Simulation summary

r²SCAN+rVV10 run on W(110) on ZnAl2O4(001) (spinel structure) (remark: this method failed a lab check: a work of adhesion's change between two substrates) finished: ideal work of separation = 1.22 J/m², effective work of adhesion min(W_sep, 2γ_metal) = 1.22 J/m², wetting angle = 134 deg
r²SCAN+rVV10 run on lanthanum indate (100) with a FeCo(110) overlayer (remark: this method failed a lab check: work of separation) finished: ideal work of separation = 2.19 J/m²
r²SCAN+rVV10 run on I41/amd HfSiO4(110) on Fm-3m Na2Te(110) finished: ideal work of separation = 0.91 J/m², minimum interfacial distance = 2.20 Å, interface dipole potential = 0.98 eV
r²SCAN+rVV10 run on Ba4Sb2O(001) with a zinc germanium phosphide (100) overlayer finished: ideal work of separation = 1.22 J/m², minimum interfacial distance = 2.58 Å, interface dipole potential = 1.02 eV
r²SCAN+rVV10 run on zirconium triselenide (001) with a boron arsenide (110) overlayer finished: ideal work of separation = 0.27 J/m², minimum interfacial distance = 3.48 Å, interface dipole potential = -0.05 eV
r²SCAN+rVV10 run on cubic germanium telluride (110) with a Ba2NF(10-14) overlayer finished: ideal work of separation = 1.18 J/m², minimum interfacial distance = 1.86 Å, interface dipole potential = -2.83 eV
r²SCAN+rVV10 run on Pbcn MgTe2O5(001) on P4/ncc Sr3SiO5(100) finished: ideal work of separation = 1.53 J/m², minimum interfacial distance = 1.91 Å, interface dipole potential = 1.37 eV
r²SCAN+rVV10 run on Ag2GeS3(100) with a cadmium telluride (110) overlayer finished: ideal work of separation = 0.21 J/m², minimum interfacial distance = 2.78 Å, interface dipole potential = -0.40 eV